complex of one oxygen vacancy and 2 hydrogen atoms near the interface of Al2O3 on GaN(0001), 2.7 Å into the amorphous Al2O3 from interface 1, the Ga face, (0001), of GaN against Al2O3 / HSE06 (remark: one site in one model; includes a wider rearrangement of the stack; a lower structure may be missing; the passivant doesn't stay bonded at the defect; not checked against measurements) / Eb relative to 2 isolated H atoms (Eb > 0 if bound), EF at the valence band maximum of GaN: 5.90 eV